First-principles data

## monoclinic (P21/c) Hf0.5Zr0.5O2 with Y on 6.25% of the cation sites, Sc on 6.25% of the cation sites and compensating vacancies on 3.12% of the O sites, stress-free, one quasi-random Hf14Zr14Y2Sc2O62 cell
r2SCAN+rVV10 results
average effective coordination number of Y: 6.8
average bond distance of Y to its bonded neighbors: 2.259 Å
average effective coordination number of Hf: 6.5
average bond distance of Hf to its bonded neighbors: 2.116 Å
average effective coordination number of Zr: 6.5
average bond distance of Zr to its bonded neighbors: 2.135 Å

## yttrium-doped ZrO<sub>2</sub> in the polar Pca2_1 phase, Y on 6.25% of cation sites with compensating V_O on 1.56% of O sites, on a (001) polar-phase template at -1% epitaxial strain, in its own energetically favored orientation, one Zr<sub>30</sub>Y<sub>2</sub>O<sub>63</sub> quasirandom configuration
r2SCAN+rVV10 results
average effective coordination number of Y: 6.4
average bond distance of Y to its bonded neighbors: 2.252 Å
average effective coordination number of Zr: 6.7
average bond distance of Zr to its bonded neighbors: 2.137 Å
average effective coordination number of O: 3.4
average bond distance of O to its bonded neighbors: 2.140 Å

## P21/c Hf<sub>0.5</sub>Zr<sub>0.5</sub>O<sub>2</sub> co-doped with 3.12% La and 3.12% Y on the cation sublattice, charge-compensated by vacancies on 1.56% of O sites, zero external stress, random alloy modelled by one Hf<sub>15</sub>Zr<sub>15</sub>LaYO<sub>63</sub> SQS
r2SCAN+rVV10 results
average effective coordination number of Y: 6.8
average bond distance of Y to its bonded neighbors: 2.255 Å
average effective coordination number of O: 3.4
average bond distance of O to its bonded neighbors: 2.139 Å

## tetragonal Hf<sub>0.5</sub>Zr<sub>0.5</sub>O<sub>2</sub> in P42/nmc with Y at 6.25% and Ti at 3.12% of the cation sites and O vacancies at 1.56% of the O sites for charge neutrality, zero external stress, random alloy modelled by one Zr<sub>15</sub>Hf<sub>14</sub>Y<sub>2</sub>TiO<sub>63</sub> SQS
r2SCAN+rVV10 results
average effective coordination number of Y: 7.8
average bond distance of Y to its bonded neighbors: 2.315 Å
average effective coordination number of Hf: 6.9
average bond distance of Hf to its bonded neighbors: 2.148 Å
average effective coordination number of Zr: 6.6
average bond distance of Zr to its bonded neighbors: 2.149 Å

## Y,Ta:Hf<sub>0.5</sub>Zr<sub>0.5</sub>O<sub>2</sub>, orthorhombic Pbcn, 6.25% Y + 6.25% Ta on cation sites, zero external stress, random alloy modelled by one Hf<sub>14</sub>Zr<sub>14</sub>Y<sub>2</sub>Ta<sub>2</sub>O<sub>64</sub> SQS
r2SCAN+rVV10 results
average effective coordination number of Y: 5.9
average bond distance of Y to its bonded neighbors: 2.226 Å
average effective coordination number of Hf: 5.8
average bond distance of Hf to its bonded neighbors: 2.080 Å
average effective coordination number of Zr: 5.8
average bond distance of Zr to its bonded neighbors: 2.095 Å

## Hf<sub>0.5</sub>Zr<sub>0.5</sub>O<sub>2</sub> in the tetragonal P42/nmc structure with Y replacing 6.25% of the cations, charge-balanced by vacancies on 1.56% of the O sites, on a (111) polar-phase template at +2% epitaxial strain, in its own energetically favored orientation, one Hf<sub>15</sub>Zr<sub>15</sub>Y<sub>2</sub>O<sub>63</sub> quasirandom configuration
r2SCAN+rVV10 results
remark: the tetragonal cell is distorted, and is tetragonal only on average
average effective coordination number of Y: 7.3
average bond distance of Y to its bonded neighbors: 2.322 Å
average effective coordination number of Hf: 6.3
average bond distance of Hf to its bonded neighbors: 2.126 Å
average effective coordination number of Zr: 6.5
average bond distance of Zr to its bonded neighbors: 2.151 Å

## monoclinic (P21/c) HfO2 with Y on 6.25% of the cation sites and compensating vacancies on 1.56% of the O sites, with the dopants filling adjacent cation planes in turn, normal to the polar phase's c axis, stress-free, Hf30Y2O63 cell
r2SCAN+rVV10 results
average effective coordination number of Y: 5.9
average bond distance of Y to its bonded neighbors: 2.208 Å
average effective coordination number of Hf: 6.7
average bond distance of Hf to its bonded neighbors: 2.127 Å
average effective coordination number of O: 3.4
average bond distance of O to its bonded neighbors: 2.132 Å

## Y,Ta:Hf<sub>0.5</sub>Zr<sub>0.5</sub>O<sub>2</sub>, orthorhombic Pbcn, 12.5% Y + 12.5% Ta on cation sites, zero external stress, random alloy modelled by one Hf<sub>12</sub>Zr<sub>12</sub>Y<sub>4</sub>Ta<sub>4</sub>O<sub>64</sub> SQS
r2SCAN+rVV10 results
average effective coordination number of Y: 5.8
average bond distance of Y to its bonded neighbors: 2.227 Å
average effective coordination number of Hf: 5.7
average bond distance of Hf to its bonded neighbors: 2.082 Å
average effective coordination number of Zr: 5.7
average bond distance of Zr to its bonded neighbors: 2.094 Å

## nonpolar orthorhombic Pbcn HfO<sub>2</sub> co-doped with 12.5 cat.% Y and 6.25 cat.% Ge and charge-compensated by vacancies on 3.12% of the oxygen sites, zero external stress, random alloy modelled by one Hf<sub>26</sub>Y<sub>4</sub>Ge<sub>2</sub>O<sub>62</sub> SQS
r2SCAN+rVV10 results
average effective coordination number of Y: 5.1
average bond distance of Y to its bonded neighbors: 2.193 Å
average effective coordination number of Hf: 5.7
average bond distance of Hf to its bonded neighbors: 2.078 Å
average effective coordination number of Ge: 4.9
average bond distance of Ge to its bonded neighbors: 1.845 Å